Computed values

formula, symmetry, case, theory, remark, result, expt.
HgZn₄Se₂Te₃, "Cm, #8", -, HSE, -, computed maximum bandgap in the neighbourhood of the Fermi energy 0.636 eV; computed energy gap between occupied and unoccupied states 0.636 eV, -
cubic lanthana, "Ia3̄, #206", -, HSE, doubtful: it includes the strain energy of another functional's geometry, enthalpy of formation -3.53 eV per atom, La2O3 (P-3m1): formation enthalpy = -1796 kJ/mol
SrMg₂Rh₂, "P4/mbm, #127", "(100)-oriented surface, thickness t = 3.9 Å", HSE, -, "near-Fermi-level density of states (DOS, window half-width ≈ 0.2 eV) 0.275 states/eV per atom", -
BaI₂O₆, "C2/c, #15", -, HSE, -, cell parameter a 12.45 Å; lattice parameter b 8.369 Å; unit-cell edge length c 8.344 Å, -
NbVCo₂Ge₂, "Pm, #6", "substitutional Fe on the Co site (Fe_Co) (site 1 of 8), sublattice concentration 1/16", r2SCAN+rVV10, doubtful: it includes the strain energy of another functional's geometry, substitution energy E_sub 1.20 eV, -
In₆AlP₅Sb₂, "R3m, #160", "neutral P vacancy (VP) (site 5 of 5), 42 atoms per supercell", r2SCAN+D3(BJ), doubtful, net spin magnetic moment per cell 0.375 Bohr magnetons; maximum spin magnetic moment on a single atom 0.031 Bohr magnetons, -
AgGa₂Se₄, "P4̄2m, #111", "substitutional Cu on the Ag site (CuAg), sublattice concentration 1/4", r²SCAN, -, "near-Fermi-level density of states (DOS, window half-width ≈ 0.4 eV) 0.433 states/eV per atom", -
Hf₅Ta₂C₇, "C2/m, #12", "substitutional B on the C site (BC) (site 4 of 4), sublattice concentration 1/21", BEEF-vdW, doubtful: it includes the strain energy of another functional's geometry, substitution energy E_sub 1.11 eV, -
Sc₄Ga₃Ge, "Pmm2, #25", "neutral Sc on the Ga site (ScGa) (site 1 of 3), 32 atoms per supercell, pure elements as reference", r²SCAN, -, formation enthalpy 2.53 eV, -
Hf₃TiC₄, "C2/m, #12", -, GGA-PBEsol, -, "near-Fermi-level density of states (DOS, window half-width ≈ 0.4 eV) 0.157 states/eV per atom", -
Ga₃AlPN₂As, "Pm, #6", -, r²SCAN, -, average volume per atom 15.7 Å³/atom, -
IrCo2Ni, P-6m2, "(11-20) surface, 7.8 Å film", LDA, -, "near-Fermi-level density of states (DOS, window half-width ≈ 0.2 eV) 1.693 states/eV per atom; spin polarization around the Fermi energy -47.22 %; maximum spin magnetic moment on a single atom 1.887 Bohr magnetons", -
Ru₄Ir, "R3̄m, #166", "(101̄1)-oriented surface, thickness t = 9.2 Å", GGA-PBEsol, -, work function Φ 4.71 eV, -
Hg₃Zn₂Te₅, "I4̄m2, #119", "(100)-oriented surface, thickness t = 8.9 Å", rMS-RPBEl, doubtful: it includes the strain energy of another functional's geometry, surface energy 0.09 J/m^2, -
TaNi₄Ga, "C2/m, #12", "(100)-oriented surface, thickness t = 4.2 Å", optB88-vdW, -, "near-Fermi-level density of states (DOS, window half-width ≈ 0.2 eV) 0.645 states/eV per atom", -
Ag₂₀FeCu₁₁, "I4mm, #107", -, PBEsol+DMFT, -, max. long-lived d moment (PM state) 2.598 Bohr magnetons; max. d-shell μ_inst 2.733 Bohr magnetons, -
Pb4SSe3, P21/m, -, GGA-PBEsol, -, Debye temperature Θ_D from the average sound velocity 211.9 K, -
thorium mononitride, -, "(001)-cut slab, thickness ≈ 13 Å", HISS, -, work function Φ 1.72 eV, -
Hf₄NiSn, "P4/mcc, #124", -, r2SCAN+rVV10, -, enthalpy of formation -0.32 eV per atom, -
Ga₆AlAs₄Sb₃, "Cm, #8", -, B3LYP, -, computed maximum bandgap in the neighbourhood of the Fermi energy 0.376 eV; computed energy gap between occupied and unoccupied states 0.376 eV, -
Hg₄Zn₂Se₃Te₃, "Pm, #6", "substitutional Sb on the Te site (SbTe) (next to 4 Hg), sublattice concentration 1/6", LDA, doubtful, net spin magnetic moment per cell 0.451 Bohr magnetons; maximum spin magnetic moment on a single atom 0.066 Bohr magnetons, -
LuScTa2O8, C2, "neutral Ta vacancy (site 1 of 2), 24-atom cell, from the pure elements", r²SCAN, -, formation enthalpy 17.68 eV, -
nickel monoboride, "Cmcm, #63", -, r²SCAN, -, "near-Fermi-level density of states (DOS, window half-width ≈ 0.4 eV) 0.291 states/eV per atom", -
Ca2ZrSnS6, P21/c, "(010) surface, 7.0 Å film", PET-OMAD-S (machine-learned potential), -, surface energy 0.59 J/m^2, -